Pb2Sn2HgS5 in Cm
functional: PBEsol
computed band gap: 0.37 eV

titanium copper sulfide TiCu3S4 in P-43m, point defect Se_S, 1 in every 16 substituted
functional: LDA
density of states N(E) averaged over approximately E_F ± 0.4 eV: 0.706 states/eV per atom

zinc-blende cadmium selenide, point defect Al_Cd, 1 in every 16 substituted
functional: MS2
computed largest gap near E_F: 0.967 eV
computed energy gap between occupied and unoccupied states: 0.000 eV
observed: undoped CdSe (sphalerite, F-43m): band gap 1.7 eV (300 K, direct)

intermetallic Pt5Al in C2/m, (110) face, 10.9 Å thick
functional: SevenNet-l3i5 (machine-learned potential)
specific surface energy: 1.57 J/m²

intermetallic IrRhZnSn, (110) thin film, approximately 9 Å thick
functional: r2SCAN
density of states N(E) averaged over approximately E_F ± 0.2 eV: 0.537 states/eV per atom

9R-BaRuO3 in R-3m, Sr substituting for Ba (site 2 of 2), 1 in 6
functional: PBEsol
density of states N(E) averaged over approximately E_F ± 0.4 eV: 0.586 states/eV per atom

Sc2BiSbTe6 in Cm, sheet, 1 layer
functional: LDA
remark: doubtful
E_vac − E_CBM: 4.64 eV

AsSeCl in C2/m, free-standing 2D crystal, 2-layer
functional: HSE06+D3
mean distance to the closest neighbouring atom: 2.527 Å
thickness excluding van der Waals radii: 9.714 Å
mean interlayer distance: 6.359 Å

ordered Hf0.5Ti1.5V3Mo2 in Cm
functional: PET-MAD-S 1.6 (machine-learned potential)
bulk modulus B_0: 149 GPa

intermetallic La2Ni2Sn in P2/m
functional: r²SCAN+rVV10
computed band gap: 0.00 eV

δ-Pd2Al3 in P-3m1, point defect Y_Pd, 1 in every 18 substituted
functional: r2SCAN
cell parameter a: 4.265 Å
lattice constant c: 5.191 Å
average of the 11 shortest interatomic distances from the doping site: 2.995 Å
relative change in mean atomic volume: 2.869 %

Zr3TiO8 in I-42m, neutral Zr vacancy (8-fold site), 24-atom cell, from the pure elements
functional: HSE06
remark: doubtful: it includes the strain energy of another functional's geometry
ΔE_f: 17.94 eV